First-principles data

At the ωB97X-D3(BJ) level, an intermediate in the gas-phase formation of MoO<sub>2</sub>ClF and TiCl<sub>3</sub>F from MoO<sub>2</sub>F<sub>2</sub> and TiCl<sub>4</sub> via ligand exchange (on the singlet surface, new bonds made with the old ones still present) shows a Mo-F distance (bond that the reaction breaks) of 2.05 Å, a Mo-F Mayer bond order (bond that the reaction breaks) of 0.35, a Ti-Cl distance (bond that the reaction breaks) of 2.39 Å, a Ti-Cl Mayer bond order (bond that the reaction breaks) of 0.64, a Mo-Cl distance (bond that the reaction forms) of 2.50 Å and a Mo-Cl Mayer bond order (bond that the reaction forms) of 0.55.